First-principles data

| Formula | System | Method | Result |
|---|---|---|---|
| P42/nmc HfO2 with 3.12% of the anion sites occupied by N and 3.12% by H | stress-free, Hf32O60N2H2 cell | r2SCAN+rVV10 | mean Bader net atomic charge on hafnium 2.72 e; mean Bader net atomic charge on oxygen -1.37 e; mean Bader net atomic charge on hydrogen -0.62 e; mean Bader net atomic charge on nitrogen -1.77 e |
| antipolar orthorhombic (Pbca) HfO2 with Se on 3.12% of the anion sites | stress-free, Hf32O62Se2 cell | r2SCAN+rVV10 | mean Bader net atomic charge on hafnium 2.71 e; mean Bader net atomic charge on oxygen -1.36 e; mean Bader net atomic charge on selenium -1.04 e |